Q: What does LAK with a full core hole on r2SCAN geometries give for an O atom (neighbours Ga at 1.79 Å (which has 4 O), Zn at 1.90 Å (4 O), In at 2.15 Å (6 O)) in amorphous InGaZnO4 (cooled at 3 K/ps) (defect-free, quenched sample 5, 1 eV broadening, energy scale calibrated to ZnO's measured peak) (remark: such values missed their lab check; a learned potential made the glass)?
A: The X-ray absorption onset E$_{onset}$ at the O K edge (0.25 Mb criterion) is 532.13 eV, the spectral centroid E$_{c}$ of the oxygen K-edge absorption in the range 528 to 548 eV is 538.23 eV, the O K-edge NEXAFS peak position (1st of 2) is 534.7 eV and the O K-edge XAS peak position (peak 2 of 2) is 537.1 eV.

Task: estimate the rev-vdW-DF2 result for COOH adsorbed on the (111) face of iridium with an existing adlayer of 1.9 EtCp/nm² (1.61 nm² cell).
Answer: d(O_ads–Ir_surf), shortest 2.23 angstrom, d(C_ads–Ir_surf), shortest 1.98 angstrom, maximum O–C bond distance in the adsorbate 1.34 angstrom and d(O–H) in the adsorbate 0.98 angstrom

Task: estimate the r2SCAN molecular dynamics result for the recoil ejection of N from the surface of bare tetragonal W2N(001), of the β-Mo2N type (kick along the outward normal to the N atom, which has 5 N-W bonds to the surface and is outermost, 1.46 nm² cell at 0 K) (remark: not checked against measurements; from the kinematics of one elastic head-on hit from behind, so not a sputtering threshold).
Answer: kinematic minimum of the He ion energy for producing the threshold recoil 12.0 eV, kinematic minimum of the Ne ion energy for producing the threshold recoil 8.58 eV, kinematic minimum of the Ar ion energy for producing the threshold recoil 10.8 eV, kinematic minimum of the Kr ion energy for producing the threshold recoil 16.9 eV, kinematic minimum of the Xe ion energy for producing the threshold recoil 23.8 eV and threshold incident electron energy E$_{th}$ for knock-on ejection 50.5 keV

Q: What does PBEsol ΔSCF on r2SCAN+rVV10 geometries give for an S atom (bonded to 3 O and C) of intact adsorbed MeSO3H on hydroxyl-covered monoclinic ZrO$_{2}$($\bar{1}$11) with a bridging OH density of 4.5 × 10¹⁴ cm⁻² (coverage 0.75 per nm²) (remark: not checked against measurements; at best metastable, as a reacted form is lower; a bond of the surface opens)?
A: The S 2p3/2 core-level shift (CLS) referenced to S with 3 O and one C as bonded neighbors in the free methanesulfonic acid molecule is -1.35 eV.

Task: estimate the HSE06 result for a native Si interstitial in 4H-SiC (4H polytype, charge +1, spin 1/2, about C1 symmetry, nucleus: Si with 4 C at 1.87 to 1.89 Å, 2.93 Å from the atom with the most spin) (remark: this charge is never the stable one; probably depends on the cell's size; sensitive to the k-mesh; rough, as it's sensitive to the k-mesh; the isotropic part lacks core polarization).
Answer: Fermi-contact hyperfine coupling a for silicon-29 -41.6 MHz and axial spin-dipolar term b of the ²⁹Si A-tensor (A∥ = a$_{iso}$ + 2b) -1.20 MHz

Task: estimate the r2SCAN result for an O vacancy near the interface of amorphous Al2O3 on ZnO(11-20) (1.3 Å into the amorphous Al2O3 from interface 2, at a site bonded to 2 Al + 1 Zn, Fermi level at the VBM of ZnO, against O2 molecules) (remark: one site in one model; not checked against measurements).
Answer: E$_{form}$(q = 0) 5.57 eV

Q: What does PBEsol on rescaled r2SCAN geometries give for Ti (P63/mmc) (remark: not checked against measurements)?
A: The bulk ballistic G/A along [11$\bar{2}$$\bar{3}$] (T = 300 K) is 0.713 ×10¹⁵ S/m².

Task: estimate the r2SCAN result for a Zn atom (neighbours O at 1.83, 1.86 and 1.90 Å; nearest metal Ga at 3.10 Å; 2.39 Å from the defect) at an O vacancy (charge +2; the missing O was bonded to 1 In, 1 Ga and 1 Zn; nearest metals Zn at 2.4 Å, Ga at 2.8 Å, In at 2.9 Å, Ga at 3.1 Å and Ga at 3.2 Å) in a-In–Ga–Zn–O with cation ratio In:Ga:Zn = 1:2:1 (remark: not checked against measurements; a learned potential made the glass; without the cell's charged background, about 0.2 eV higher per unit of positive charge; with the core hole its sign may differ).
Answer: Zn 1s binding energy shift without final-state effects, relative to the Zn average in the defect-free film 0.95 eV and initial-state Zn 1s core-level binding energy shift relative to the same atom in the defect-free structure 1.41 eV

Task: estimate the harmonic transition-state theory on RPBE//rev-vdW-DF2 result for the reaction Ti(N(CH3)2)3(Cp)* → Ti(cyclo[CCHCHCHCH])(N(CH3)2)3* + H* on Si-terminated C54-TiSi2(111) precovered with 17.6 Ti per nm² (1.82 nm² cell) (remark: the program warned about an electronic state; may be too fast, as any rise to the separated fragments isn't counted).
Answer: log₁₀ of the surface reaction probability per collision from the gas phase at 300 °C 0.0

Task: estimate the r2SCAN+rVV10 result for MeOH adsorbed on Si(111), with one F on each top Si atom (coverage 0.87 per nm², intact) (remark: an idealized termination).
Answer: Bader net charge on the adsorbed molecule or its fragments 0.03 e and vacuum level shift upon adsorption -0.68 eV

Q: What does PBEsol on r2SCAN+rVV10 geometries give for a zero-bias junction of FE ZrO$_{2}$(001) (Pca2_1) with Ti-terminated TiN(111) on both sides (8 cation planes thick, rock-salt TiN strained to fit the film, abrupt single-domain model, polarization counted from cubic fluorite, with 1/2 O removed for each outermost cation at its top interface) (remark: not checked against measurements; a band edge is near the Fermi level in r2SCAN+rVV10, so carriers may spill into the film; electrons in the film probably pin an interface's barrier)?
A: The interface-averaged electron Schottky barrier in the up-polarized state minus that in the down-polarized state is -0.13 eV.

Q: What does r2SCAN+rVV10 give for the band of the antisymmetric N-C stretch of CH3 bonded to N (mixed with the rock of CH3 bonded to N; the lower in wavenumber of 2 such; 2 modes per cell) at the reacting site after the step Ta(NMe2)5 → Ta(NMe2)4* + NMe2* on bare Ru(0001) (1.0 nm² cell) (remark: such values missed their lab check in r2SCAN+rVV10; the product may have lower forms)?
A: The harmonic frequency ω of the band's lowest-frequency mode is 1018 cm^-1 and the max. harmonic freq. in the band is 1031 cm^-1.

Task: estimate the HSE06 on r2SCAN+rVV10 geometries result for polar orthorhombic (Pca21) HfO2 with Ba on 6.25% of the cation sites and compensating vacancies on 3.12% of the O sites ((001) film at 0% biaxial strain, one quasi-random Hf30Ba2O62 cell, uniform polarization reversal with oxygen crossing the cation planes, through Pbcm) (remark: not checked against measurements).
Answer: ferroelectric switching energy barrier 160.8 meV per formula unit

Q: What does r2SCAN on HSE06 geometries give for vanadium substituting for Ti in rutile TiO$_{2}$ (charge 0, spin 1/2, about C2v symmetry, nucleus: O with 1 V at 1.73 Å and 2 Ti at 2.11 to 2.12 Å, 1.73 Å from the atom with the most spin) (remark: its structure isn't quite that of the measured centre; in a test radical the isotropic part was over 25% off the all-electron value)?
A: The ¹⁷O A$_{iso}$ is 11.5 MHz and the ¹⁷O dipolar hyperfine coupling T (A∥ = a$_{iso}$ + 2T) is 2.53 MHz.

Task: estimate the binary-encounter-Bethe (BEB) theory on G0W0 levels//ωB97X-D3(BJ) result for gaseous GaMe2(NHMe) (name: dimethyl(methylamido)gallium) (remark: not checked against measurements).
Answer: incident electron energy at maximum ionization cross section 74 eV

Task: estimate the PBEsol ΔSCF on r2SCAN+rVV10 geometries result for a C atom (bonded to 3 H and N; C-N 1.46 Å) of intact adsorbed Hf(NMe2)4 on non-crystalline Si$_{3}$N$_{4}$ functionalized with NH$_{2}$ at 4.3 groups/nm² and NH at 4.3 groups/nm² (coverage 0.86 per nm²) (remark: not checked against measurements; one small patch, and a learned potential made the glass; the surface is metastable, as it has a lower form; a bond of the surface opens).
Answer: core-level C 1s binding-energy shift relative to C bonded to 3 H and N in gaseous Hf(NMe2)4, a mean over 8 such atoms -1.71 eV

Task: estimate the HSE06-D3(BJ)//r2SCAN+rVV10 result for the reaction SiH3(g) + H* → SiH4(g) (abstraction by a radical) at a surface Ge atom on H-covered Ge(001)-2×1 (2.56 nm² cell) (remark: not checked against measurements).
Answer: reaction energy from separated reactants to separated products -0.85 eV, E(adsorbed products) − E(separated reactants), before desorption -1.20 eV and desorption energy of the gaseous product 0.34 eV

Task: estimate the DD-PBE0 on HSE06 geometries result for a complex of Hf substituting for Si and a Cu interstitial in low quartz (SiO$_{2}$) (charge 0, spin 1/2, about C1 symmetry, nucleus: O with 1 Si at 1.59 Å and 1 Hf at 1.98 Å, 2.56 Å from the atom with the most spin) (remark: this charge is never the stable one).
Answer: ¹⁷O A$_{iso}$ -47.5 MHz, ¹⁷O dipolar hyperfine coupling T (A∥ = a$_{iso}$ + 2T) -14.0 MHz, ¹⁷O NQCC -2.85 MHz and integrated spin magnetization in the atom's Voronoi volume 0.101 electrons

Q: What does ωB97M-V/SMD//B3LYP-D4 give for the second transition state for cleavage of the Hf–O bond in the HfO$_{2}$ cluster model Hf(OH)$_{3}$-OHf(OH)$_{3}$ by H$_{2}$PO$_{4}$⁻ in water (3 further explicit waters, etchant at 1 mol/L, a path on which the metal first binds the new group; at this point: Hf-O breaks and H transfer)?
A: The bond order (Wiberg) of the Hf–O linkage to the departing fragment is 0.13, the IAO charge on the central Hf atom is 1.75 e and the IAO partial charge of the leaving oxygen atom is -0.70 e.

Q: What does HSE06 on r2SCAN+rVV10 geometries give for orthorhombic antipolar HfO$_{2}$ (space group No. 61, Pbca) containing neodymium on 6.25% of its cation sites and charge-balancing oxygen vacancies on 1.56% of its O sites (clamped to the polar phase's (111) plane at -2% biaxial strain, in its own lowest orientation, one quasi-random Hf30Nd2O63 cell) (remark: not checked against measurements; 4f levels left out)?
A: The calculated band gap (counting any defect levels) is 4.91 eV.

Q: What does HSE06 + a hydrogenic model with r2SCAN's band mass give for I substituting for Se in ZnMgSe$_{2}$ (P$\bar{4}$m2) (an ordered alloy) (remark: the host's gap may be too narrow; this method missed its lab check)?
A: The charge-state transition level (+/0) referenced to the VBM is 2.90 eV and the charge-state transition level (+/0) under the CBM is 0.04 eV.

Q: What does PBEsol on HSE06 geometries give for a complex of Al substituting for B and O substituting for N in h-BN (P6$_{3}$/mmc) (at the measured lattice, charge 0, spin 1/2, about Cs symmetry, nucleus: Al with 3 N at 1.78 to 2.26 Å and 1 O at 1.88 Å, part of the defect, 2.34 Å from the atom with the most spin)?
A: The ²⁷Al C$_{Q}$ is 17.6 MHz and the integrated spin magnetization in the atom's Voronoi volume is 0.247 electrons.

Task: estimate the B3LYP-D4/C-PCM result for the aqueous cleavage of the Ti-N bond of Ti(OH)3-NHTi(OH)3 (a cluster model of the oxidised surface of a nitride of Ti) by oxalic acid (3 further explicit waters, etchant at 1 mol/L, a path on which the metal first binds the new group) (remark: this method missed its lab check; the metal has fewer neighbors than in many solids, so may react far more easily than its film; the metal may hold too few waters; ωB97M-V's barriers on metals are below measured ones; forms with a further bridge, which can be much lower, were left out).
Answer: Gibbs free energy rise ΔG (25 °C, between the two barrier-defining points of ωB97M-V) 19.3 kJ/mol

Task: estimate the r2SCAN result for an O atom (bonded to 2 Ga and 2 Zn; to 2 Ga and 1 Zn without the defect; 2.53 Å from the defect) at an O vacancy (charge 0; the missing O was bonded to 2 Ga and 1 Zn; nearest metals Ga at 1.2 Å, Ga at 1.6 Å, Zn at 2.1 Å, Zn at 2.8 Å and Ga at 3.2 Å) in a-GaZnO (Ga:Zn = 1:1) (remark: such values missed their lab check; a learned potential made the glass).
Answer: C_Q(¹⁷O) 2.97 MHz and electric-field-gradient (EFG) asymmetry η 0.83